Computed values

Compound, Case, Method, Remark, Result
a bilayer of MoSSe (Se-Mo-S from the bottom) on WSe2 in AbA CaC stacking, "sites lettered from the bottom, anions in capitals, strained to a common lattice", LDA, not checked against measurements, VBM relative to the vacuum level above -5.983 eV; energy of the conduction band bottom with the top-side vacuum level set to zero -4.713 eV
5-layer stack of WSe2 in AbA BcB CaC BcB CaC stacking, "sites lettered from the bottom, anions in capitals", rev-vdW-DF2 with spin-orbit coupling, not checked against measurements, "absolute Γ-point VBM position (referenced to the vacuum above) -5.062 eV; layer-resolved VBM weight (layer 1, numbered bottom to top) 3 %; layer-resolved VBM weight (layer 2, numbered bottom to top) 22 %; layer-resolved VBM weight (layer 3, numbered bottom to top) 42 %; layer-resolved VBM weight (layer 4, numbered bottom to top) 27 %; layer-resolved VBM weight (layer 5, numbered bottom to top) 6 %"
antiparallel-stacked ZrSe2 bilayer in the AbC AcB configuration, "under a vertical pressure of 1 GPa, sites lettered from the bottom, anions in capitals", r2SCAN+rVV10, not checked against measurements, "absolute Γ-point VBM position (referenced to the vacuum above) -5.924 eV; layer-resolved VBM weight (layer 1, numbered bottom to top) 74 %; layer-resolved VBM weight (layer 2, numbered bottom to top) 26 %; conduction band minimum at M relative to the top vacuum level -5.154 eV; layer 1 contribution to the CBM (layers counted from the bottom) 3 %; layer 2 contribution to the CBM (layers counted from the bottom) 97 %"
untwisted double-layer MoS2 with staggered AbA BcB stacking order, "at -4% biaxial strain, sites lettered from the bottom, anions in capitals", optB86b-vdW, not checked against measurements, VBM relative to the vacuum level above -5.940 eV; energy of the conduction band bottom with the top-side vacuum level set to zero -4.493 eV
a parallel bilayer of PtSe2 on ZrS2 in AbC AbC stacking, "sites lettered from the bottom, anions in capitals, strained to a common lattice", r2SCAN+rVV10, not checked against measurements, "energy of the top of the valence band measured from the vacuum level on the upper side, at 0.17 of the distance from Γ to K -5.938 eV; layer-resolved VBM weight (layer 1, numbered bottom to top) 9 %; layer-resolved VBM weight (layer 2, numbered bottom to top) 91 %; conduction band minimum at M relative to the top vacuum level -5.283 eV; layer 1 contribution to the CBM (layers counted from the bottom) 99 %; layer 2 contribution to the CBM (layers counted from the bottom) 1 %"
a 4-layer stack of MoSe2 in AbA BcB CaC BcB stacking, "sites lettered from the bottom, anions in capitals", rev-vdW-DF2, not checked against measurements, VBM relative to the vacuum level above -5.212 eV; energy of the conduction band bottom with the top-side vacuum level set to zero -4.277 eV
"stack of α-In2Se3 (fourfold side up), α-In2Se3 (fourfold side down) and α-In2Se3 (fourfold side down) (bottom to top) in AcBbA BaAcB AbBcA stacking", "sites lettered from the bottom, anions in capitals", optB86b-vdW, "not checked against measurements; rough, as the gap is nearly or fully closed", VBM relative to the vacuum level above -6.442 eV; energy of the conduction band bottom with the top-side vacuum level set to zero -6.519 eV
"2D GeS (monolayer, SnS prototype)", "at +4% strain along the zigzag axis with the other axis held, relaxed from a polar start", PBEsol, not checked against measurements, VBM relative to the vacuum level above -4.966 eV; energy of the conduction band bottom with the top-side vacuum level set to zero -3.486 eV